Relaxed structures from a DFT study of interstitial B at the C core of the Frank partial of vacancy type in SiC (P63mc)

They can include metastable forms and reference structures, such as a clean host or a free molecule. Learned potentials proposed many of the starting structures, and made any amorphous part.

The defect in the dipole's cell (BC360Si360, charge +1), relaxed in r2SCAN:
721
Lattice="15.9459 -19.0004 0.0069 16.0182 19.0004 0.1043 0 0 12.3107" pbc="T T T"
Si 17.692 -13.532 0.037
C 17.711 -11.617 0.045
Si 15.937 -10.961 0.029
C 15.941 -9.069 0.035
Si 12.588 -3.358 0.049
Si 3.506 0.335 0.029
C 3.55 2.274 0.033
Si 21.258 -10.856 0.067
C 21.257 -8.976 0.063
Si 19.477 -8.419 0.056
Si 24.803 -8.033 0.068
C 19.491 -6.535 0.065
Si 15.998 -5.93 0.05
Si 21.246 -5.856 0.072
C 16.054 -4.061 0.072
C 21.265 -3.993 0.086
Si 17.815 -3.435 0.087
C 17.896 -1.563 0.119
C 12.755 -1.532 0.1
Si 11.063 -0.897 0.11
Si 16.161 -0.938 0.112
Si 21.37 -0.91 0.136
C 11.084 0.9 0.132
C 16.133 0.928 0.137
Si 14.398 1.544 0.124
C 8.969 2.875 0.098
Si 5.339 3.013 0.076
C 14.288 3.404 0.11
C 19.488 3.422 0.132
Si 10.734 3.751 0.102
Si 21.244 3.988 0.135
Si 16.03 4.055 0.116
C 5.346 4.944 0.069
C 10.682 5.604 0.091
Si 7.101 5.771 0.079
C 21.27 5.847 0.102
C 16.005 5.928 0.102
Si 12.456 6.375 0.094
Si 17.767 6.57 0.103
C 7.122 7.671 0.071
C 12.467 8.252 0.085
C 17.767 8.463 0.089
Si 10.66 8.685 0.079
Si 15.991 9.078 0.086
C 10.666 10.564 0.067
Si 9.291 1.056 0.184
Si 19.543 1.552 0.191
C 7.325 -1.103 0.325
C 21.277 0.918 0.282
C 8.057 -3.515 1.434
C 25.258 0.463 1.356
C 16.754 -16.74 1.541
C 13.224 -14.038 1.529
C 9.729 -11.112 1.524
Si 13.284 -10.828 1.548
C 7.951 -8.412 1.502
Si 11.526 -8.169 1.532
C 11.545 -6.289 1.531
C 6.173 -5.713 1.498
Si 8.011 -5.358 1.484
Si 9.864 -3.075 1.546
C 2.625 -2.895 1.497
Si 4.45 -2.304 1.504
Si 24.236 -1.102 1.54
Si 0.741 0.334 1.513
Si 27.177 0.531 1.503
C 18.596 -14.171 1.58
Si 15.019 -13.482 1.551
Si 20.373 -13.455 1.602
C 15.039 -11.566 1.563
C 20.389 -11.545 1.604
Si 18.597 -10.97 1.588
C 18.6 -9.078 1.59
C 13.275 -8.939 1.553
C 23.929 -8.738 1.607
Si 16.833 -8.448 1.579
Si 22.123 -8.29 1.605
C 16.857 -6.563 1.589
C 22.127 -6.426 1.61
Si 18.622 -5.929 1.604
Si 13.362 -5.848 1.565
Si 23.874 -5.704 1.603
C 18.663 -4.059 1.623
C 13.429 -3.999 1.589
C 23.853 -3.885 1.598
Si 15.211 -3.424 1.611
Si 20.411 -3.399 1.631
Si 25.505 -2.974 1.597
C 29.109 -2.934 1.586
C 15.312 -1.559 1.647
Si 13.591 -0.929 1.646
C 4.419 -0.329 1.57
C 30.865 -0.303 1.592
C 6.29 2.404 1.611
C 27.355 2.519 1.587
Si 2.625 2.909 1.563
Si 29.173 3.028 1.613
Si 8.02 3.327 1.64
C 11.669 3.31 1.648
Si 23.871 3.796 1.58
Si 13.408 3.986 1.648
C 8.016 5.228 1.623
C 23.927 5.64 1.594
C 13.366 5.836 1.636
C 18.636 5.93 1.646
Si 25.748 5.994 1.614
Si 9.77 6.102 1.629
Si 15.123 6.535 1.639
Si 20.411 6.504 1.639
C 9.795 7.983 1.619
Si 7.981 8.387 1.61
C 15.122 8.421 1.627
C 20.415 8.385 1.624
Si 23.992 8.702 1.612
Si 13.329 8.941 1.622
Si 18.654 9.072 1.628
C 13.322 10.84 1.61
C 18.642 10.97 1.62
Si 11.514 11.3 1.604
Si 22.2 11.383 1.615
Si 16.859 11.632 1.613
C 11.501 13.214 1.595
C 16.843 13.557 1.604
Si 13.22 14.088 1.593
Si 18.639 14.172 1.606
Si 14.965 16.757 1.59
C 20.507 -1.54 1.667
C 10.046 -1.22 1.651
Si 18.75 -0.935 1.664
C 7.493 -0.779 1.712
C 8.884 -0.097 1.739
C 13.579 0.916 1.667
C 18.702 0.929 1.716
Si 11.843 1.496 1.68
Si 16.967 1.562 1.68
C 16.892 3.437 1.658
C 22.086 3.359 1.679
Si 18.639 4.055 1.666
Si 22.168 1.515 1.861
Si 6.095 0.498 2.043
Si 24.474 1.274 2.839
Si 7.248 -2.575 2.872
C 14.023 -16.689 3.049
Si 8.865 -7.904 3.048
C 8.872 -6.028 3.027
Si 5.335 -4.955 3.035
C 5.38 -2.983 3.015
Si 15.849 -16.086 3.077
C 15.899 -14.162 3.092
Si 17.692 -13.533 3.115
Si 12.374 -13.302 3.068
C 17.711 -11.618 3.122
C 12.383 -11.392 3.082
Si 15.937 -10.962 3.107
Si 21.258 -10.857 3.144
Si 10.639 -10.589 3.066
C 15.942 -9.07 3.112
C 21.257 -8.976 3.141
C 10.615 -8.705 3.068
Si 14.187 -8.373 3.097
Si 19.477 -8.419 3.133
Si 24.803 -8.033 3.146
C 14.215 -6.497 3.105
C 19.491 -6.535 3.143
C 24.807 -6.165 3.142
Si 15.998 -5.931 3.128
Si 21.245 -5.856 3.15
Si 10.692 -5.615 3.07
Si 26.527 -5.266 3.141
C 16.055 -4.062 3.148
C 10.755 -3.75 3.086
Si 12.589 -3.363 3.128
Si 23.001 -3.311 3.135
C 26.498 -3.338 3.135
Si 28.157 -2.333 3.12
C 23.166 -1.416 3.108
C 1.653 -0.315 3.058
C 28.049 -0.271 3.069
Si 3.456 0.32 3.098
Si 29.938 0.358 3.122
C 3.548 2.27 3.106
Si 5.341 3.031 3.149
C 24.689 3.091 3.101
Si 26.534 3.321 3.132
C 5.346 4.947 3.138
Si 23.069 6.32 3.143
C 7.122 7.671 3.149
C 23.073 8.191 3.15
C 10.666 10.564 3.145
Si 14.177 11.552 3.147
C 14.15 13.493 3.135
C 19.542 13.513 3.143
Si 15.929 14.189 3.14
C 15.897 16.119 3.132
Si 17.713 16.755 3.143
C 21.265 -3.992 3.163
Si 17.816 -3.435 3.164
C 17.898 -1.563 3.196
C 12.742 -1.534 3.182
Si 11.042 -0.906 3.193
Si 16.162 -0.937 3.188
Si 21.371 -0.91 3.213
C 11.048 0.89 3.222
C 16.137 0.928 3.214
Si 14.403 1.545 3.202
C 8.964 2.847 3.185
C 14.291 3.405 3.188
C 19.488 3.422 3.21
Si 10.726 3.741 3.184
Si 21.244 3.988 3.213
Si 16.031 4.056 3.193
C 26.594 5.241 3.153
C 10.678 5.598 3.17
Si 7.104 5.773 3.157
C 21.27 5.847 3.181
C 16.006 5.928 3.18
Si 12.454 6.373 3.173
Si 17.768 6.57 3.182
C 12.466 8.25 3.163
C 17.767 8.462 3.169
Si 10.66 8.684 3.157
Si 21.32 8.944 3.162
Si 15.991 9.078 3.165
C 21.305 10.833 3.157
C 15.976 10.982 3.154
Si 19.544 11.585 3.153
Si 9.234 0.995 3.275
Si 19.544 1.552 3.268
C 21.278 0.917 3.359
C 25.257 0.463 4.433
Si 8.009 -5.282 4.533
C 8.06 -3.399 4.456
Si 6.119 0.447 4.457
C 16.756 -16.739 4.619
C 13.223 -14.038 4.607
Si 15.018 -13.482 4.628
C 15.039 -11.566 4.641
C 9.729 -11.111 4.603
Si 13.285 -10.829 4.625
C 13.277 -8.94 4.631
C 7.948 -8.417 4.584
Si 11.529 -8.171 4.611
C 11.55 -6.293 4.612
Si 13.364 -5.849 4.644
C 6.187 -5.684 4.573
Si 9.87 -3.076 4.622
C 2.635 -2.888 4.569
Si 4.467 -2.279 4.57
Si 24.236 -1.102 4.617
C 4.38 -0.325 4.636
Si 0.746 0.335 4.598
Si 27.177 0.531 4.581
Si 2.627 2.907 4.643
C 18.597 -14.172 4.656
Si 20.376 -13.462 4.683
C 20.39 -11.549 4.68
Si 18.597 -10.971 4.665
C 18.6 -9.079 4.668
C 23.928 -8.738 4.685
Si 16.833 -8.449 4.657
Si 22.123 -8.289 4.682
C 16.857 -6.563 4.667
C 22.126 -6.426 4.687
Si 18.622 -5.929 4.682
Si 23.874 -5.704 4.68
C 18.663 -4.059 4.7
C 13.434 -4 4.666
C 23.853 -3.885 4.676
Si 15.213 -3.425 4.688
Si 20.411 -3.399 4.708
Si 25.505 -2.974 4.675
C 29.109 -2.933 4.665
C 15.314 -1.56 4.721
C 20.508 -1.54 4.745
C 10.025 -1.237 4.738
Si 13.594 -0.929 4.718
Si 18.752 -0.935 4.741
C 30.868 -0.302 4.672
C 13.582 0.916 4.738
Si 11.844 1.495 4.745
C 6.279 2.417 4.695
C 27.355 2.519 4.665
Si 29.173 3.028 4.691
Si 8.012 3.325 4.713
C 11.673 3.309 4.722
C 16.894 3.438 4.735
Si 23.87 3.796 4.658
Si 13.409 3.986 4.724
Si 18.64 4.055 4.744
C 8.016 5.227 4.7
C 23.927 5.641 4.673
C 13.366 5.836 4.713
C 18.636 5.93 4.724
Si 25.748 5.994 4.692
Si 9.768 6.102 4.706
Si 15.123 6.536 4.716
Si 20.411 6.505 4.718
C 9.794 7.983 4.696
Si 7.981 8.388 4.687
C 15.122 8.422 4.705
C 20.415 8.386 4.704
Si 23.99 8.701 4.692
Si 13.329 8.941 4.7
Si 18.656 9.078 4.704
C 13.322 10.84 4.688
C 18.647 10.98 4.694
Si 11.514 11.3 4.682
Si 22.21 11.401 4.691
Si 16.863 11.637 4.69
C 11.5 13.214 4.673
C 16.85 13.561 4.68
Si 13.22 14.088 4.671
Si 18.649 14.183 4.681
Si 14.965 16.757 4.669
C 8.794 -0.217 4.83
C 18.704 0.929 4.793
Si 16.97 1.562 4.756
C 22.086 3.359 4.757
Si 22.168 1.515 4.939
C 7.437 -0.732 5.076
Si 7.234 -2.492 5.909
Si 24.474 1.274 5.916
C 14.023 -16.689 6.126
Si 12.374 -13.301 6.146
Si 10.638 -10.585 6.144
C 10.612 -8.699 6.145
Si 8.861 -7.886 6.116
C 8.867 -6.001 6.086
Si 10.693 -5.612 6.145
Si 5.34 -4.932 6.108
C 5.381 -2.966 6.086
C 1.68 -0.307 6.14
C 28.047 -0.27 6.146
Si 15.848 -16.085 6.154
C 15.898 -14.162 6.169
Si 17.691 -13.533 6.191
C 17.71 -11.618 6.199
C 12.383 -11.391 6.16
Si 15.937 -10.961 6.184
Si 21.258 -10.854 6.219
C 15.942 -9.069 6.19
C 21.257 -8.974 6.218
Si 14.187 -8.373 6.175
Si 19.476 -8.418 6.211
Si 24.803 -8.033 6.223
C 14.215 -6.497 6.185
C 19.491 -6.535 6.22
C 24.806 -6.164 6.219
Si 15.998 -5.931 6.206
Si 21.245 -5.856 6.227
Si 26.527 -5.266 6.218
C 16.054 -4.062 6.227
C 21.265 -3.992 6.241
C 10.761 -3.752 6.162
Si 12.592 -3.362 6.203
Si 17.816 -3.435 6.242
Si 23.001 -3.311 6.213
C 26.498 -3.338 6.213
Si 28.157 -2.333 6.197
C 23.166 -1.416 6.186
Si 3.51 0.34 6.175
Si 29.936 0.358 6.199
C 3.552 2.275 6.186
Si 5.349 2.996 6.221
C 24.689 3.091 6.179
Si 26.534 3.321 6.21
C 5.348 4.936 6.218
C 26.594 5.241 6.231
C 10.678 5.599 6.246
Si 7.099 5.772 6.232
Si 23.069 6.321 6.222
Si 12.454 6.373 6.249
C 7.121 7.672 6.226
C 23.072 8.192 6.23
C 12.466 8.251 6.24
C 17.767 8.465 6.245
Si 10.659 8.685 6.234
Si 21.321 8.95 6.238
Si 15.992 9.08 6.242
C 10.666 10.564 6.222
C 21.309 10.842 6.23
C 15.978 10.984 6.23
Si 14.178 11.553 6.224
Si 19.548 11.594 6.23
C 14.153 13.495 6.212
C 19.549 13.522 6.22
Si 15.934 14.192 6.216
C 15.903 16.123 6.208
Si 17.725 16.764 6.217
C 17.899 -1.564 6.273
C 12.749 -1.534 6.252
Si 11.052 -0.904 6.255
Si 16.165 -0.938 6.264
Si 21.371 -0.911 6.291
C 11.059 0.894 6.281
C 16.141 0.928 6.288
Si 9.251 1.003 6.329
Si 14.409 1.546 6.273
Si 19.544 1.552 6.346
C 8.965 2.847 6.256
C 14.293 3.406 6.263
C 19.489 3.421 6.288
Si 10.729 3.743 6.256
Si 21.244 3.988 6.291
Si 16.033 4.056 6.27
C 21.27 5.847 6.258
C 16.007 5.929 6.258
Si 17.768 6.572 6.259
C 21.278 0.917 6.438
C 8.066 -3.41 7.501
C 25.257 0.463 7.511
C 6.186 -5.678 7.649
Si 8.009 -5.279 7.599
C 2.639 -2.882 7.647
Si 4.472 -2.269 7.635
C 16.754 -16.738 7.695
C 18.595 -14.169 7.733
C 13.224 -14.037 7.685
Si 15.019 -13.481 7.706
Si 20.371 -13.449 7.748
C 15.039 -11.566 7.719
C 9.729 -11.109 7.68
Si 18.596 -10.968 7.742
Si 13.284 -10.828 7.703
C 18.599 -9.076 7.746
C 13.275 -8.938 7.709
C 7.95 -8.405 7.658
Si 16.833 -8.448 7.734
Si 11.526 -8.167 7.689
C 16.857 -6.562 7.745
C 11.545 -6.288 7.692
Si 13.362 -5.848 7.722
C 13.43 -3.999 7.746
Si 9.873 -3.071 7.688
C 29.109 -2.933 7.741
Si 24.236 -1.102 7.695
C 4.416 -0.313 7.72
C 30.865 -0.302 7.746
Si 0.742 0.336 7.665
Si 27.177 0.531 7.659
C 27.355 2.519 7.743
Si 2.624 2.911 7.715
Si 23.871 3.796 7.736
Si 13.22 14.089 7.748
Si 14.966 16.758 7.744
C 20.388 -11.541 7.754
C 23.928 -8.737 7.762
Si 22.123 -8.29 7.759
C 22.126 -6.426 7.765
Si 18.621 -5.929 7.76
Si 23.873 -5.704 7.758
C 18.663 -4.059 7.778
C 23.852 -3.885 7.754
Si 15.212 -3.425 7.767
Si 20.411 -3.399 7.786
Si 25.505 -2.974 7.753
C 15.319 -1.56 7.797
C 20.507 -1.54 7.822
C 10.054 -1.233 7.801
Si 13.601 -0.928 7.79
Si 18.751 -0.935 7.819
C 8.844 -0.199 7.838
C 13.593 0.917 7.807
Si 11.861 1.5 7.803
Si 16.969 1.562 7.834
C 6.289 2.422 7.766
Si 29.173 3.028 7.769
Si 8.016 3.333 7.784
C 11.676 3.313 7.794
C 16.893 3.438 7.813
C 22.086 3.359 7.835
Si 13.412 3.988 7.799
Si 18.64 4.055 7.822
C 8.016 5.232 7.774
C 23.927 5.641 7.75
C 13.367 5.838 7.79
C 18.637 5.931 7.8
Si 25.748 5.995 7.77
Si 9.77 6.103 7.781
Si 15.124 6.536 7.793
Si 20.411 6.506 7.794
C 9.795 7.983 7.773
Si 7.981 8.389 7.763
C 15.122 8.422 7.782
C 20.415 8.389 7.779
Si 23.992 8.708 7.768
Si 13.329 8.941 7.777
Si 18.656 9.08 7.78
C 13.321 10.84 7.764
C 18.648 10.982 7.77
Si 11.514 11.3 7.759
Si 22.209 11.407 7.766
Si 16.864 11.638 7.766
C 11.501 13.214 7.75
C 16.852 13.563 7.756
Si 18.652 14.187 7.756
C 18.703 0.928 7.871
C 7.499 -0.724 8.036
Si 22.167 1.515 8.018
Si 6.105 0.499 8.151
Si 7.238 -2.549 8.929
Si 24.474 1.274 8.994
C 14.024 -16.689 9.204
Si 15.85 -16.086 9.232
C 15.9 -14.162 9.247
Si 12.374 -13.301 9.223
C 12.382 -11.39 9.238
Si 10.637 -10.584 9.222
C 10.61 -8.696 9.223
Si 8.86 -7.881 9.195
C 8.861 -5.988 9.165
Si 10.689 -5.601 9.226
Si 5.337 -4.941 9.184
C 10.745 -3.735 9.248
C 5.384 -2.962 9.157
C 1.652 -0.312 9.21
C 28.05 -0.271 9.224
Si 3.452 0.326 9.244
Si 17.693 -13.532 9.269
C 17.712 -11.617 9.278
Si 15.937 -10.961 9.262
Si 21.257 -10.855 9.298
C 15.941 -9.069 9.268
C 21.256 -8.975 9.296
Si 14.187 -8.372 9.253
Si 19.476 -8.418 9.289
Si 24.803 -8.033 9.301
C 14.215 -6.496 9.262
C 19.491 -6.535 9.298
C 24.807 -6.164 9.297
Si 15.998 -5.93 9.284
Si 21.245 -5.856 9.305
Si 26.527 -5.266 9.296
C 16.054 -4.061 9.305
C 21.265 -3.992 9.319
Si 12.587 -3.359 9.283
Si 17.815 -3.435 9.32
Si 23.001 -3.311 9.291
C 26.498 -3.338 9.291
Si 28.158 -2.333 9.275
C 12.762 -1.533 9.327
C 23.165 -1.416 9.264
Si 11.075 -0.894 9.322
Si 16.163 -0.938 9.342
Si 29.939 0.358 9.277
C 11.089 0.902 9.335
C 3.545 2.278 9.261
C 8.966 2.855 9.324
Si 5.33 3.065 9.281
C 24.69 3.091 9.256
Si 26.535 3.321 9.287
C 14.291 3.405 9.341
Si 10.733 3.744 9.331
Si 16.031 4.055 9.348
C 5.34 4.971 9.285
C 26.594 5.242 9.308
C 10.68 5.6 9.323
Si 7.102 5.78 9.306
C 21.27 5.848 9.335
C 16.006 5.928 9.335
Si 23.069 6.321 9.298
Si 12.455 6.374 9.327
Si 17.768 6.57 9.335
C 7.122 7.676 9.302
C 23.073 8.193 9.304
C 12.467 8.251 9.318
C 17.766 8.463 9.32
Si 10.66 8.685 9.311
Si 21.32 8.949 9.314
Si 15.991 9.079 9.318
C 10.666 10.565 9.299
C 21.308 10.841 9.306
C 15.977 10.983 9.306
Si 14.177 11.553 9.301
Si 19.546 11.589 9.307
C 14.151 13.494 9.289
C 19.546 13.52 9.298
Si 15.931 14.19 9.291
C 15.9 16.12 9.285
Si 17.718 16.758 9.292
C 17.898 -1.563 9.351
Si 21.37 -0.91 9.369
C 16.138 0.928 9.367
Si 9.289 1.023 9.35
Si 14.405 1.545 9.352
Si 19.543 1.552 9.424
C 19.488 3.421 9.366
Si 21.244 3.988 9.368
C 21.277 0.917 9.516
Si 6.017 0.602 10.524
C 8.026 -3.345 10.612
C 25.258 0.463 10.588
C 7.949 -8.41 10.733
C 6.18 -5.686 10.728
Si 8.001 -5.275 10.678
C 2.633 -2.891 10.724
Si 4.463 -2.294 10.72
Si 27.177 0.531 10.736
C 16.756 -16.739 10.775
C 18.597 -14.17 10.813
C 13.224 -14.038 10.762
Si 15.019 -13.481 10.784
Si 20.374 -13.455 10.839
C 15.039 -11.565 10.796
C 20.39 -11.545 10.837
C 9.728 -11.11 10.757
Si 18.597 -10.97 10.821
Si 13.284 -10.827 10.781
C 18.6 -9.077 10.823
C 13.275 -8.938 10.786
C 23.928 -8.738 10.84
Si 16.833 -8.448 10.812
Si 22.123 -8.29 10.837
Si 11.526 -8.166 10.766
C 16.857 -6.562 10.823
C 22.126 -6.426 10.843
C 11.545 -6.286 10.767
Si 18.622 -5.929 10.838
Si 13.362 -5.847 10.799
Si 23.874 -5.704 10.836
C 13.429 -3.997 10.823
C 23.853 -3.885 10.831
Si 15.212 -3.424 10.845
Si 9.858 -3.035 10.778
Si 25.505 -2.974 10.83
C 29.11 -2.934 10.819
Si 24.236 -1.102 10.773
C 4.366 -0.322 10.796
C 30.868 -0.302 10.828
Si 0.747 0.335 10.754
C 6.252 2.5 10.839
C 27.355 2.519 10.82
Si 2.626 2.91 10.799
Si 29.173 3.028 10.846
Si 23.871 3.797 10.813
C 23.927 5.641 10.827
Si 25.748 5.995 10.847
Si 7.981 8.389 10.843
Si 23.991 8.704 10.844
C 13.322 10.84 10.842
C 18.642 10.972 10.842
Si 11.514 11.3 10.837
Si 22.209 11.396 10.842
Si 16.86 11.634 10.843
C 11.501 13.214 10.828
C 16.845 13.559 10.832
Si 13.221 14.088 10.825
Si 18.641 14.176 10.834
Si 14.966 16.757 10.823
C 18.663 -4.059 10.856
Si 20.411 -3.399 10.864
C 15.317 -1.56 10.877
C 20.506 -1.54 10.901
C 10.072 -1.191 10.875
Si 13.598 -0.928 10.873
Si 18.75 -0.935 10.897
C 8.951 -0.074 10.856
C 13.585 0.916 10.89
C 18.701 0.929 10.95
Si 11.851 1.496 10.888
Si 16.966 1.561 10.913
Si 8.015 3.34 10.859
C 11.671 3.31 10.875
C 16.892 3.437 10.891
C 22.086 3.359 10.912
Si 13.409 3.986 10.878
Si 18.638 4.055 10.899
C 8.016 5.235 10.85
C 13.366 5.836 10.868
C 18.635 5.93 10.878
Si 9.771 6.104 10.859
Si 15.123 6.535 10.871
Si 20.411 6.504 10.871
C 9.795 7.984 10.851
C 15.122 8.421 10.859
C 20.414 8.386 10.855
Si 13.33 8.941 10.855
Si 18.654 9.073 10.855
Si 22.167 1.515 11.095
B 7.57 -0.305 11.422
Si 24.474 1.274 12.072
C 8.862 -6.001 12.24
Si 7.16 -2.885 12.215
C 14.023 -16.689 12.282
Si 15.849 -16.086 12.31
C 15.899 -14.162 12.325
Si 12.374 -13.302 12.301
C 12.383 -11.391 12.315
Si 10.638 -10.586 12.299
C 10.612 -8.7 12.299
Si 14.187 -8.372 12.33
Si 8.862 -7.89 12.268
C 14.215 -6.496 12.339
Si 10.687 -5.603 12.299
Si 5.286 -5.017 12.27
C 10.745 -3.734 12.317
C 5.297 -3.08 12.254
C 23.165 -1.416 12.342
C 1.677 -0.31 12.299
C 28.048 -0.271 12.302
C 24.689 3.091 12.334
C 24.807 -6.165 12.375
Si 26.527 -5.266 12.373
Si 23.001 -3.311 12.368
C 26.498 -3.339 12.368
Si 28.157 -2.333 12.352
Si 29.936 0.358 12.355
Si 26.535 3.321 12.365
C 26.594 5.241 12.385
Si 23.069 6.32 12.376
C 23.073 8.191 12.382
Si 21.319 8.943 12.391
C 21.303 10.834 12.382
C 15.977 10.982 12.385
Si 14.177 11.552 12.379
Si 19.53 11.567 12.385
C 14.151 13.494 12.367
C 19.51 13.48 12.376
Si 15.931 14.189 12.371
C 15.902 16.12 12.364
Si 17.722 16.761 12.374
